Formula  Symmetry  System  Theory  Remark  Equilibrium activation energy Q for diffusion via N vacancies in the V-rich limit, measured from its lowest-energy site [eV]  Equilibrium activation energy for diffusion by the N vacancy mechanism, relative to its most stable site (N-rich limit) [eV]
hexagonal vanadium(III) nitride (VN)  P-6m2, hexagonal  rhodium impurity atoms dissolved, chemical-potential range limited by precipitation of the pure elements or by vacancies forming spontaneously, without other compounds as competing phases  RPBE on r2SCAN geometries  the same calculation in r2SCAN missed its lab check; may not be converged with the cell's size; this route is in doubt  5.23  11.07